Crystal & Symmetry & System & Theory & Remark & Result \\
\hline
rhombohedral PtNi2Ge4 & R-3m & - & HSE06 & - & D(E) averaged from about 0.2 eV below to about 0.2 eV above E_F 0.255 states/eV per atom; Hill-averaged shear modulus G_H 51.86 GPa; VRH Young's modulus 138.8 GPa; elastic constant C11 201.4 GPa; elastic constant C12 135.7 GPa; elastic constant C13 82.11 GPa \\
rhombohedral Ti2Cr2C3 & R-3m & lattice parameters set to Ti2Mo2C3 values & HSE06 & doubtful: the cells may be in different spin or electronic states, so their differences needn't come from the stated change & D(E) averaged from about 0.2 eV below to about 0.2 eV above E_F 0.393 states/eV per atom \\
WNi4Al3 & I4/mmm & -1% uniaxial strain along [001] & PBEsol & - & D(E) averaged from about 0.2 eV below to about 0.2 eV above E_F 0.503 states/eV per atom; strain energy E_s 0.431 meV per atom; axial stress under uniaxial loading (tensile positive) -1.391 GPa \\
tetragonal V2Sn & I4/mmm & (001) plane strained biaxially by +4.5% & mBEEF & - & D(E) averaged from about 0.2 eV below to about 0.2 eV above E_F 0.501 states/eV per atom; ⟨v_F⟩ 3.100 10⁵ m/s; strain energy E_s 38.85 meV per atom; mean in-plane stress (negative in compression) 8.344 GPa \\
orthorhombic WIr2Co & Amm2 & - & WC & - & D(E) averaged from about 0.2 eV below to about 0.2 eV above E_F 0.691 states/eV per atom; spin polarisation near the Fermi level 5.19 %; maximum site-projected spin moment 0.608 μB \\
YC & Cmcm & - & LDA & - & D(E) averaged from about 0.2 eV below to about 0.2 eV above E_F 0.438 states/eV per atom; ⟨v_F⟩ 4.799 10⁵ m/s \\
CdScRhPt & F-43m & - & HSE06 & - & D(E) averaged from about 0.2 eV below to about 0.2 eV above E_F 0.433 states/eV per atom; ⟨v_F⟩ 4.593 10⁵ m/s; elastic constant C11 143.8 GPa; elastic constant C12 160.1 GPa; elastic constant C44 82.25 GPa \\
Pb2TeSe6 & C2/m & - & r2SCAN+rVV10 & - & D(E) averaged from about 0.2 eV below to about 0.2 eV above E_F 0.177 states/eV per atom \\
tetragonal La2Sc2In2O & I4/mmm & - & PBEsol+SOC & doubtful: the average over energy may be far from the value at the Fermi level itself, and can even change the other way & D(E) averaged from about 0.2 eV below to about 0.2 eV above E_F 0.671 states/eV per atom \\
tetragonal IrRu & I41/amd & - & LDA & - & D(E) averaged from about 0.2 eV below to about 0.2 eV above E_F 0.894 states/eV per atom; ⟨v_F⟩ 6.645 10⁵ m/s \\
triclinic AuCu4Ni2 & P-1 & - & LDA (VWN) & - & D(E) averaged from about 0.2 eV below to about 0.2 eV above E_F 0.525 states/eV per atom \\
Pd4InGa5 & Cm & +6.75% shear strain between [010] and [100] & PBEsol & - & D(E) averaged from about 0.2 eV below to about 0.2 eV above E_F 0.285 states/eV per atom; strain energy E_s 9.643 meV per atom; shearing stress 2.791 GPa \\
tetragonal Mn3Al4 & I4/mmm & - & PBEsol & - & D(E) averaged from about 0.2 eV below to about 0.2 eV above E_F 0.684 states/eV per atom; spin polarisation near the Fermi level -40.45 %; maximum site-projected spin moment 0.943 μB \\
hexagonal TiBi & P63/mmc & starting model isostructural with NiAs & optB88-vdW & - & D(E) averaged from about 0.2 eV below to about 0.2 eV above E_F 0.996 states/eV per atom; ⟨v_F⟩ 2.124 10⁵ m/s \\
monoclinic Hf2VS4Te2 & Cm & - & MS1 & - & D(E) averaged from about 0.2 eV below to about 0.2 eV above E_F 0.318 states/eV per atom; spin polarisation near the Fermi level 52.85 %; maximum site-projected spin moment 1.590 μB \\
monoclinic MoVS3Se & Pm & lattice parameters set to HfVS3Se values & r²SCAN & - & D(E) averaged from about 0.2 eV below to about 0.2 eV above E_F 0.598 states/eV per atom \\